Cu₄In₄TeSe₃S₄ (space group P1, No. 1) by PBEsol -> average volume per atom 22.9 Å³ per atom
MnBe₅Te₆ (space group Cm, No. 8) by MACE-MPA-0 (machine-learned potential) -> average volume per atom 24.4 Å³ per atom
In₃GaBNP₄ (space group Cm, No. 8) by PBEsol -> average volume per atom 18.9 Å³ per atom
CaPbMo₂O₈ (space group I4̄, No. 82) by PBEsol -> average volume per atom 13.7 Å³ per atom
Sc2NbSi2 (space group P4/mbm) by PBEsol -> average volume per atom 17.4 Å³ per atom
BaSrMgS₂I₂ (space group I4mm, No. 107) by MACE-MPA-0 (machine-learned potential) -> average volume per atom 31.3 Å³ per atom
Sn₄PbSe₅S (space group C2/m, No. 12) by PET-MAD-S 1.6 (machine-learned potential) -> average volume per atom 27.7 Å³ per atom
In₂AsSb (space group I4̄2d, No. 122) by LDA -> average volume per atom 30.6 Å³ per atom
NiAg₃Al (space group Cm, No. 8) by r²SCAN -> average volume per atom 15.5 Å³ per atom
Ti₂Ir₂SiGe (space group Pmn2₁, No. 31) by HSE12 -> average volume per atom 14.6 Å³ per atom
KAuC2 (space group P4/mmm) by BEEF-vdW -> average volume per atom 24.9 Å³ per atom
MoCoGe (space group Pnma, No. 62) by r2SCAN+rVV10 -> average volume per atom 13.1 Å³ per atom